Compound	Space group	Case	Method	Remark	Result
Al(CH3)2* → Al(CH3)* + CH3* on Mo(321)	-	-	RPBE//rev-vdW-DF2	this method puts whole depositions too far uphill	energy of reaction with all species adsorbed separately -0.58 eV
bare (100) face of TiN	-	reaction [C4H9O3P]H* + Hf(NMe2)4 → [C4H9O3P]Hf(NMe2)3* + HNMe2 (Hf(NMe2)4 = tetrakis(dimethylamido)hafnium) at a full inhibitor layer of butylphosphonic acid (bound by BuPO3H2 → PC4H10O3* + ½ H2; 5.6 per nm²), surface cell area 1.78 nm²	rev-vdW-DF2//r2SCAN+rVV10	not checked against measurements; from a constrained structure, not a true saddle	apparent activation energy relative to the separated reactants 6.56 eV
gas-phase electron-impact dissociative ionization BF2(NH3) + e⁻ → NH3⁺ + BF2 + 2e⁻	-	-	CCSD(T)//ωB97X-D3(BJ)	not checked against measurements	thermochemical onset at 0 K 10.87 eV
amorphous Ga-Zn oxide (Ga:Zn = 2:1)	-	Ga atom (neighbours O at 1.82, 1.85, 1.89 and 1.96 Å; nearest metal Zn at 2.87 Å; 1.78 Å from the defect) at an O vacancy (charge +1; the missing O was bonded to 3 Ga; nearest metals Ga at 1.6 Å, Ga at 1.8 Å, Ga at 1.9 Å, Ga at 3.3 Å and Zn at 3.5 Å)	HSE06 on r2SCAN geometries	a learned potential made the glass; it may ionize in a larger cell; this form is never the stable one in HSE06	site-projected s spin magnetisation (PAW sphere) 0.008 electrons; p-orbital spin population in the atom's PAW sphere 0.002 electrons; d-orbital spin population in the atom's PAW sphere 0.002 electrons
substrate-free ZrO2 film with a thickness of 8 cation layers, cut parallel to the (011) plane of the polar Pca21 crystal	-	polar axis c, in-plane lattice relaxed, with areas as cut, with 1 × (OH⁻ added on the positive face and H⁺ added on the negative face) per 38 Å² cell	r2SCAN+rVV10	not checked against measurements	mean QTAIM charge of the cations in cation plane 7 from the surface at the positive end of the polarization 2.69 e; mean QTAIM charge of the cations in cation plane 8 from the surface at the positive end of the polarization 2.62 e
hydrogenated amorphous SiC with 42 atomic percent hydrogen (simulated as Si40C44H60)	-	reaction Si-Si + H2 → Si-H + H-Si of one molecule with one Si-Si bond, at one 2.4 Å bond picked as typical, with the attacked Si bonded to 3 C and 1 Si, and the leaving Si to 1 H, 1 C and 2 Si at angles of 106°, 107° and 115° to the bond, at the transition state	r2SCAN+rVV10	the glass is a bond-switching model; other bonds change too; the highest of 2 saddles; a higher saddle may lie on the way	Bader charge on the attacked Si atom 2.54 e; q_Bader(leaving Si) 1.58 e; Bader charge q of the attacking H from the incoming molecule -0.59 e; q_Bader(transferred H) -0.54 e
Ti in place of one Ir atom 0.7 Å below the stepped Ir(211) surface	-	-	r2SCAN+rVV10 on rescaled rev-vdW-DF2 geometries	the same calculation in rev-vdW-DF2 missed its lab check on pure metals	substitution energy E_sub (Ti on the Ir site, elemental solid reference states) -2.90 eV; E_segr from a like site at 4.6 Å depth to this site (negative if exothermic) -0.19 eV
a shorted capacitor of polar (Pca21) ZrO2 (001) between B-ended ZrB2(0001) electrodes	-	8 cation planes thick, AlB2-type ZrB2 strained to fit the film, abrupt single-domain model, polarization counted from cubic fluorite	TASK on r2SCAN+rVV10 geometries	the same calculation in HSE06 missed its lab check	electron barrier height for polarization directed away from the interface 2.03 eV; electron Schottky barrier height with polarization pointing toward the interface 2.22 eV; hole Schottky barrier height with polarization pointing away from the interface 3.13 eV; hole injection barrier at the electrode to which the polarization points 2.95 eV
diamond cubic Si	Fd-3m	interstitial H next to interstitial N, charge 0, C1 symmetry, local vibrational mode: the highest of 4, mainly a stretch of N-H	PBEsol at r2SCAN's lattice	the structure may be metastable in r2SCAN	ω_harm (64-site cell, 1 k-point) 3230 cm-1
bare tetragonal W2N(001), of the β-Mo2N type	-	etch step Cl2(g) → Cl (on 1 W) + Cl (on 2 W) (Cl2 breaking its Cl-Cl bond), 1.46 nm² cell	rev-vdW-DF2//r2SCAN+rVV10	not checked against measurements; its electronic state is in doubt; the surface is metastable, as it has a lower form	reaction energy relative to the separated reactants -5.64 eV
dissociative electron ionisation of an isolated WOF4 molecule into WF4⁺, atomic oxygen and 2 outgoing electrons	-	-	r2SCAN-D4//ωB97X-D3(BJ)	not checked against measurements	thermochemical onset at 0 K 16.22 eV
gas-phase dipolar dissociation e⁻ + W(OH) → W⁺ + OH⁻ + e⁻	-	-	r2SCAN-D4//ωB97X-D3(BJ)	not checked against measurements; a ground state's spin is unsure	thermochemical onset at 0 K 10.33 eV
4H-SiC	P63mc	B on C's site next to a vacancy of C, 4H polytype, charge +1, on the C site with 4 Si at 1.89 Å, atom: B with 4 Si at 1.87 to 1.95 Å, part of the defect	PBEsol ΔSCF on r2SCAN geometries	such values missed their lab check, which had only other elements	B 1s XPS chemical shift vs. B on the Si site (q = -1) -2.56 eV
ZB AlN containing 8.33% lutetium (cation basis)	-	stress-free, Al44Lu4N48 SQS supercell, one configuration	DFT-PBEsol	not checked against measurements	a 4.435 Å
gas-phase dissociative electron capture by CF3OCH3 producing the rearrangement ion [CH3OCF2]⁻ and a free F atom	-	parent molecule: methyl trifluoromethyl ether	ωB97M-V//ωB97X-D3(BJ)	not checked against measurements	thermochemical onset at 0 K 1.58 eV
the aqueous cleavage of the Si-N bond of Si(NHSiH3)(NH2)2-NH2 (a cluster model of silicon nitride) by HF with H3O⁺	-	3 further explicit waters, etchant at 1 mol/L, its parts already together, associative path	ωB97M-V/SMD//B3LYP-D4	this method missed its lab check	electronic energy of the adduct (third intermediate) referenced to the infinitely separated reactants -194.5 kJ mol⁻¹; electronic energy of the fourth transition state relative to the separated reactants (Si-F forms) -165.7 kJ/mol; ΔE_elec of adduct IM4 relative to the isolated reactants -249.1 kJ mol⁻¹; electronic energy change from the separated reactants to the fifth transition state (silicon–nitrogen bond cleavage) -206.5 kJ mol⁻¹; electronic energy of the product complex relative to the isolated reactants -239.0 kJ mol⁻¹
Al-doped rutile TiO2 with 2 Al replacing Ti and 1 O vacancy per 16 formula units	-	(101) film commensurately strained to a IrO2 substrate, minimum-energy configuration among those examined, Cm symmetry	r2SCAN+rVV10	not checked against measurements; the rutile cell can't hold a distortion that may lower it; functionals give different space groups; for one orientation of the dopants	mean distance between aluminum and its coordinating neighbours 1.898 Å; minimum bond length around Al 1.865 Å; effective coordination number (ECN) of aluminum 6; max. Al displacement from ideal site 0.07 Å; mean distance between titanium and its coordinating neighbours 1.934 Å; minimum bond length around Ti 1.755 Å
WSi2	I4/mmm	dissolved Co, rich limits set by the pure elements or spontaneous vacancies, ignoring other compounds	optB86b-vdW on r2SCAN geometries	not checked against measurements; may not be converged with the cell's size; the lone guest isn't fully relaxed; this route is in doubt	W-rich equilibrium activation enthalpy of interstitial diffusion, with its most stable site as the zero of energy 4.21 eV; Si-rich equilibrium activation enthalpy of interstitial diffusion, with its most stable site as the zero of energy 5.01 eV
gas-phase reaction [ZnI2]2 → 2 ZnI2	-	-	a collision-limit estimate on ωB97M(2)//PBE0-D3(BJ)	not checked against measurements	upper bound on log10(k∞/s⁻¹) at 200 °C 8.1; upper bound on log10(k∞/s⁻¹) at 300 °C 9.6; upper bound on log10(k∞/s⁻¹) at 400 °C 10.6
ruthenium monoaluminide (RuAl)	Pm-3m	suspended 0.82 nm diameter [100]-oriented nanowire, 12-atom Al6Ru6 repeat unit, axial transport at 300 K, atomic-sphere projection	DFT-r2SCAN	magnetic here, unlike the bulk, perhaps spuriously; functionals differ widely on its moments	ballistic conductance fraction at undercoordinated sites 83.0 %
CH4 adsorbed on amorphous SiO2 with 4.1 OH per nm²	-	coverage 0.69 per nm², intact	r2SCAN+rVV10	one small patch, and a learned potential made the glass; the surface is metastable, as it has a lower form	E_def(surface) 0.00 eV; E_def(adsorbate) 0.00 eV; interaction energy of the strained adsorbate and surface in the distortion/interaction analysis -0.23 eV; nonlocal dispersion contribution to the adsorption energy -0.11 eV; change in vibrational zero-point energy (ZPE) due to adsorption 0.04 eV; ω_max of the adsorbate (harmonic) 3141 cm-1
amorphous HfO2 with 6.7 OH per 100 Å² of surface	-	reaction O-H* + Hf(NMe2)4 → O-Hf(NMe2)3* + HNMe2 (Hf(NMe2)4 = tetrakis(dimethylamido)hafnium) at a full inhibitor layer of butylphosphonic acid (bound by BuPO3H2 + OH* → PC4H10O3* + H2O; 3.3 per nm²), supercell area 1.19 nm², p_gas = 10 Pa	transition-state theory on r2SCAN+rVV10	not checked against measurements; from a constrained structure, not a true saddle; one patch of a glass that a learned potential made; with estimated vibrations	log10(net TOF / s⁻¹) at 150 °C, without competing reactions -23.9; log10(net TOF / s⁻¹) at 250 °C, without competing reactions -20.8; log10(net TOF / s⁻¹) at 350 °C, without competing reactions -18.6
gas-phase ion-pair formation e⁻ + InF3(NCMe) → InF3⁻ + MeCN⁺ + e⁻	-	NCMe: acetonitrile	PBE0-D3(BJ)//ωB97X-D3(BJ)	not checked against measurements	thermochemical onset at 0 K 10.40 eV
cleavage of the Ga–As bond by H3PO4 in water for the Ga(OH)2(H2O)-AsH2 cluster model of GaAs	-	microsolvated by 3 extra waters, 1 mol/L etchant, metal binds the entering ligand first	LC-ωPBE-D3(BJ)/SMD//B3LYP-D4	this method missed its lab check; the change with temperature is unreliable; the metal has fewer neighbors than in many solids, so may react far more easily than its film; the metal may hold too few waters; ωB97M-V's barriers on metals are below measured ones	log10 of the reaction rate per bond in 1/s from the Eyring equation at 80 °C with 1 M etchant 4.3; log10 of the reaction rate per bond in 1/s from the Eyring equation at 160 °C with 1 M etchant 5.8